Calculated properties

w-GaN with 8.33% P on the anion sublattice, Ga48P4N44 cell at its equilibrium lattice parameters | r²SCAN+rVV10 (remark: not checked against measurements) | static permittivity perpendicular to c (at fixed strain) 10.15 | static permittivity along c (at fixed strain) 11.40
hafnium zirconate (HfZrO4) (Pc, #7), Sr atom occupying a Hf lattice site, polar orthorhombic phase, Hf and Zr in alternate (001) planes, charge -1, spin 1/2, about C1 symmetry, nucleus: O with 1 Hf at 2.08 Å, 1 O at 2.08 Å, 1 Zr at 2.10 Å and 1 Sr at 2.34 Å, with the most spin | PBEsol on HSE06 geometries (remark: this charge is never the stable one) | isotropic ¹⁷O hyperfine coupling a -35.1 MHz | axial ¹⁷O hyperfine coupling b (A∥ = a + 2b) -78.4 MHz | quadrupole coupling eQVzz/h of ¹⁷O -7.59 MHz | net spin on the atom (in its Voronoi cell) 0.498 electrons
unmodified iridium (111), ordered monolayer of the sulfonic acid C4H10O3S (R-SO3H → RSO3* + ½ H2, R = butyl), surface density 3.93 molecules per nm², 1 in each cell | r²SCAN+rVV10 on rev-vdW-DF2 geometries (remark: not checked against measurements; a thicker slab probably binds a little more strongly) | reaction energy per molecule (from the uncoated surface and the gas, negative if favourable) -1.40 eV
an O vacancy with added F near the interface of SiO2 on Si0.75Ge0.25(001) strained to Si, 0.4 Å into the amorphous SiO2 from interface 1 | HISS (remark: one site in one model; shallow levels aren't counted; its depth differs with its charge) | stable charge with the Fermi level at the VBM of Si0.75Ge0.25 1 e | stable charge with the Fermi level at the CBM of Si0.75Ge0.25 0.00 e